CuIn3 intermetallic [P21/m], (010) face, 11.8 Å thin film
functional: r2SCAN
WF: 4.10 eV

ordered CdSnP0.5Sb1.5 [C2], neutral vacancy on the Cd sublattice, 32-atom host supercell
functional: PBEsol
theoretical occupied-unoccupied gap: 0.000 eV

NbRu2Ni intermetallic [P4/mmm], Nb-site Ta, 1/8 substitution
functional: PBEsol
ΔE_sub: -0.22 eV

PtPS [P213], S-site Se, 1/16 substitution
functional: PET-OMAD-S (machine-learned potential)
ΔE_sub: 0.26 eV

RbGeSbBr6 [P312], neutral Li interstitial, 27-atom cell
functional: HSE06
remark: doubtful: the cell's symmetry or starting geometry may have kept it from a lower structure
theoretical width of the largest electronic gap close to EF: 2.055 eV
theoretical occupied-unoccupied gap: 1.195 eV
maximum site-projected spin moment: 0.460 μB

La2RhPdGe4 [Pm], neutral Ge vacancy (site 2 of 4), 32-atom cell
functional: PBEsol
DOS within ~0.4 eV of EF: 0.512 states/eV per atom

GaSnBi intermetallic [Cm]
functional: PBEsol
remark: doubtful: the k-mesh, or the interpolation on it, may be too coarse
lattice constant a: 4.859 Å
unit-cell parameter b: 4.872 Å
c-axis lattice parameter: 6.783 Å
crystal density: 8.784 g/cm³
average nearest-neighbor distance: 3.077 Å
average distance d_avg from Ga to the 12 nearest atoms: 3.218 Å

CdPbSTe [Pmm2], neutral vacancy on the Cd sublattice, 32-atom supercell, referenced to the pure elements
functional: r2SCAN+rVV10+SOC
remark: doubtful: it includes the strain energy of another functional's geometry
E_f: 0.97 eV

strontium monofluorophosphate [P21/c], F-site S, 1/4 substitution
functional: PBEsol
ΔE_sub: 5.36 eV

LiSr3Ru2O9 (lithium strontium ruthenium oxide) [P-3], neutral H interstitial defect, 45-atom supercell, referenced to the pure elements
functional: PBEsol
E_f: -0.78 eV

MgHf2Ir3 intermetallic [P4/mmm], (110) face, 6.7 Å thin film
functional: PBEsol
surface energy γ: 2.03 J m⁻²

RhNi5Cu6 intermetallic [P2/m], (001) face, 12.3 Å thin film
functional: PBEsol
surface energy γ: 1.99 J m⁻²